ωB97X-D3(BJ) run on gaseous YCl3⁻, doublet, anion of: yttrium trichloride finished: Hirshfeld atomic charge of Y = 0.19 e, per-atom Cl Hirshfeld charge = -0.40 e, Hirshfeld spin on Y = 0.94, unpaired spin population on each chlorine from Hirshfeld analysis = 0.02
ωB97X-D3(BJ) run on gaseous YO⁻, singlet, anion of: yttrium monoxide finished: Hirshfeld atomic charge of Y = -0.31 e, Hirshfeld atomic charge of O = -0.69 e
ωB97X-D3(BJ) run on gaseous YCl3⁺, doublet, cation of: yttrium trichloride finished: Hirshfeld atomic charge of Y = 1.11 e, least positive Hirshfeld partial charge among the chlorine atoms = -0.17 e, Hirshfeld charge of the most positive chlorine atom = 0.03 e, Hirshfeld spin on Y = 0.00, lowest Hirshfeld spin population (Nα − Nβ) on one Cl atom = 0.00, highest chlorine atomic spin population (Hirshfeld) = 0.50
ωB97X-D3(BJ) run on gaseous YCl2(NEtMe)⁻, doublet, anion of: dichloro(ethylmethylamido)yttrium finished: Hirshfeld atomic charge of Y = 0.19 e, per-atom Cl Hirshfeld charge = -0.40 e, Hirshfeld charge of the ethylmethylamido group = -0.39 e, Hirshfeld spin on Y = 0.91, unpaired spin population on each chlorine from Hirshfeld analysis = 0.02, NEtMe spin population (Hirshfeld) = 0.06
ωB97X-D3(BJ) run on gaseous Y(SMe)3⁻, doublet, anion of: tris(methanethiolato)yttrium finished: Hirshfeld atomic charge of Y = 0.11 e, Hirshfeld charge on each methanethiolato ligand = -0.37 e, Hirshfeld spin on Y = 0.86, Hirshfeld spin population on each methanethiolato ligand = 0.05
ωB97X-D3(BJ) run on gaseous YOF⁺, doublet, cation of: fluorooxoyttrium finished: Hirshfeld atomic charge of Y = 1.52 e, Hirshfeld atomic charge of O = -0.24 e, Hirshfeld atomic charge of F = -0.28 e, Hirshfeld spin on Y = 0.05, Hirshfeld spin on O = 0.94, Hirshfeld spin on F = 0.01
ωB97X-D3(BJ) run on gaseous YH(OEt)2, name: diethoxohydridoyttrium finished: Hirshfeld atomic charge of Y = 0.88 e, Hirshfeld (stockholder) charge of the terminal H directly attached to the central Y = -0.28 e, Hirshfeld charge on each ethoxo ligand = -0.30 e
ωB97X-D3(BJ) run on gaseous YS⁺, singlet, cation of: yttrium monosulfide finished: Hirshfeld atomic charge of Y = 1.34 e, Hirshfeld atomic charge of S = -0.34 e
ωB97X-D3(BJ) run on gaseous YF3, name: yttrium trifluoride finished: Hirshfeld atomic charge of Y = 1.14 e, per-atom F Hirshfeld charge = -0.38 e
ωB97X-D3(BJ) run on gaseous YCl2(SMe), name: dichloro(methanethiolato)yttrium finished: Hirshfeld atomic charge of Y = 0.82 e, least positive Hirshfeld partial charge among the chlorine atoms = -0.31 e, Hirshfeld charge of the most positive chlorine atom = -0.30 e, Hirshfeld charge on the methanethiolato ligand = -0.21 e
ωB97X-D3(BJ) run on gaseous YCl2Br⁻, doublet, anion of: bromodichloroyttrium finished: Hirshfeld atomic charge of Y = 0.18 e, per-atom Cl Hirshfeld charge = -0.40 e, Hirshfeld atomic charge of Br = -0.39 e, Hirshfeld spin on Y = 0.93, unpaired spin population on each chlorine from Hirshfeld analysis = 0.02, Hirshfeld spin on Br = 0.03
ωB97X-D3(BJ) run on gaseous YMe3⁺, doublet, cation of: trimethylyttrium finished: Hirshfeld atomic charge of Y = 1.08 e, least positive partial charge on a single methyl ligand from Hirshfeld population analysis = -0.18 e, most positive sum of stockholder (Hirshfeld) atomic charges over one methyl ligand = 0.29 e, Hirshfeld spin on Y = 0.14, Hirshfeld spin population per methyl ligand (minimum value) = 0.00, highest spin population of a single coordinated methyl group from Hirshfeld analysis = 0.85
ωB97X-D3(BJ) run on gaseous Y(OH)3⁻, doublet, anion of: trihydroxoyttrium (remark: a structure keeps a stray imaginary mode) finished: Hirshfeld atomic charge of Y = 0.14 e, q_Hirshfeld per OH ligand = -0.38 e, Hirshfeld spin on Y = 0.95, Hirshfeld spin density on each hydroxide ligand = 0.02
ωB97X-D3(BJ) run on gaseous Y(OMe)3⁺, doublet, cation of: trimethoxoyttrium finished: Hirshfeld atomic charge of Y = 1.12 e, lowest charge on any coordinated methoxy group from Hirshfeld population analysis = -0.21 e, most positive Hirshfeld partial charge on a single methoxide ligand = 0.31 e, Hirshfeld spin on Y = 0.01, minimum Hirshfeld spin population on a single methoxide ligand = 0.01, max Hirshfeld ρ_spin(OMe) over individual ligands = 0.97
ωB97X-D3(BJ) run on gaseous YI⁺, doublet, cation of: yttrium monoiodide finished: Hirshfeld atomic charge of Y = 1.02 e, Hirshfeld atomic charge of I = -0.02 e, Hirshfeld spin on Y = 0.97, Hirshfeld spin on I = 0.03
ωB97X-D3(BJ) run on gaseous YCl2(OMe)⁻, doublet, anion of: dichloro(methoxo)yttrium finished: Hirshfeld atomic charge of Y = 0.20 e, per-atom Cl Hirshfeld charge = -0.41 e, Hirshfeld (stockholder) charge of coordinated methoxide = -0.38 e, Hirshfeld spin on Y = 0.94, unpaired spin population on each chlorine from Hirshfeld analysis = 0.02, Hirshfeld α − β electron population of the CH3O fragment = 0.02
ωB97X-D3(BJ) run on gaseous YCl3(PH3)⁻, doublet, anion of: trichloro(phosphine)yttrium finished: Hirshfeld atomic charge of Y = 0.22 e, least positive Hirshfeld partial charge among the chlorine atoms = -0.41 e, Hirshfeld charge of the most positive chlorine atom = -0.39 e, total Hirshfeld charge q of the PH3 moiety = -0.03 e, Hirshfeld spin on Y = 0.69, unpaired spin population on each chlorine from Hirshfeld analysis = 0.02
ωB97X-D3(BJ) run on gaseous Y(MeCp)3⁻, doublet, anion of: tris(methylcyclopentadienyl)yttrium (remark: more diffuse functions might bind the anion more) finished: Hirshfeld atomic charge of Y = 0.40 e, least positive Hirshfeld charge on one methylcyclopentadienyl ligand = -0.47 e, most positive Hirshfeld charge on one methylcyclopentadienyl ligand = -0.46 e, Hirshfeld spin on Y = 0.57, Hirshfeld spin population on each methylcyclopentadienyl ligand = 0.14
ωB97X-D3(BJ) run on gaseous Y(SH), name: (sulfanyl)yttrium finished: Hirshfeld atomic charge of Y = 0.26 e, Hirshfeld partial charge of the hydrosulfido ligand = -0.26 e
ωB97X-D3(BJ) run on gaseous YCl2Br⁺, doublet, cation of: bromodichloroyttrium finished: Hirshfeld atomic charge of Y = 1.07 e, least positive Hirshfeld partial charge among the chlorine atoms = -0.17 e, Hirshfeld charge of the most positive chlorine atom = -0.04 e, Hirshfeld atomic charge of Br = 0.14 e, Hirshfeld spin on Y = 0.01, lowest Hirshfeld spin population (Nα − Nβ) on one Cl atom = 0.00